DFT results

CH₃(ads) on PhEt/Ru(101̄5) (PhEt coverage 1.8 nm⁻²) (1.69 nm² cell, PhEt: ethylbenzene) was studied in rev-vdW-DF2, where its net QTAIM charge on the adsorbate equals -0.35 e, its adsorption-induced work function change equals -0.09 eV and its highest harmonic wavenumber of the adsorbate equals 2811 cm^-1.
cyclo[CH2CH2CH2CH2CH2] adsorbed on Si-terminated HfSi(210) (axes b < c < a) was studied in rev-vdW-DF2 (remark: this method missed its lab check on binding energies), where its adsorption free energy in the harmonic approximation at 200 °C and 10 Pa equals 0.63 eV, its adsorption free energy in the harmonic approximation at 300 °C and 10 Pa equals 0.87 eV and its adsorption free energy in the harmonic approximation at 400 °C and 10 Pa equals 1.11 eV.
Within r2SCAN meta-GGA, the W–H complex (W_Hf–Hᵢ) in ZrHfO₄ (space group Pc) (spin-polarized, total moment 1 μB at charge state +2 and 2 μB at charge state +1, not the lowest-energy structure but a metastable one at charge state +2) (remark: the pair isn't bound at some charges; this method missed its lab check) is found to have a double donor level (2+/1+) above Ev of 2.40 eV and a double donor level (2+/1+) below Ec of 2.07 eV.
Within LAK + defect scattering theory, the C–vacancy complex (Cᵢ–v_Li) in AlLi (space group Fd3̄m) (in a hole beside the vacant site) (remark: not checked against measurements; may depend on the cell's size) is found to have a dilute-limit defect resistivity per at.% of 301 μΩ cm per at.%.
polar orthorhombic (Pca21) ZrO2 with Sn on 6.25% of the cation sites ((001) film at +2% biaxial strain, one quasi-random Zr30Sn2O64 cell, lowest unconstrained path found for polarization reversal in 32 formula units) was studied in HSE06 on r2SCAN+rVV10 geometries, where its calculated band gap (at the transition state) equals 5.43 eV.
The band of the symmetric C-H stretch of CH2 bonded to C and Si (one mode per cell) at the reacting site after the step O-H* + Si(nPr)Cl3 → O-Si(nPr)Cl2* + HCl on hydroxylated (1̄11) surface of monoclinic HfO₂ with 2.3 terminal OH/nm² and 2.3 bridging OH/nm² (simulation cell of 1.3 nm²) was studied in r2SCAN+rVV10 (remark: the product may have lower forms), where its average length of the stretching bonds equals 1.097 Å and its interatomic force constant along the bond axis, from the Cartesian Hessian equals 29.0 eV/Å².
Within r2SCAN+rVV10, planar-constrained hexagonal h-AlN with 16.7% of the cations replaced by Ca and 16.7% by Hf (film constrained in plane to the (0001) net of the wurtzite phase, equibiaxial strain -1%, alloy modeled by one Al₃₂Ca₈Hf₈N₄₈ SQS) is found to have an effective coordination number of Al of 3.4, an average bond distance of Al to its bonded neighbors of 1.842 Å, an effective coordination number of Ca of 4.4, an average bond distance of Ca to its bonded neighbors of 2.213 Å, an effective coordination number of Hf of 4.2 and an average bond distance of Hf to its bonded neighbors of 2.045 Å.
Si/MgO(100) (single adatom, bare surface) was studied in HSE06//r2SCAN+rVV10 (remark: the same calculation in r2SCAN+rVV10 missed its lab check on barriers; assumes that the spin changes freely along the path), where its hopping barrier along the easiest diffusion direction equals 0.911 eV.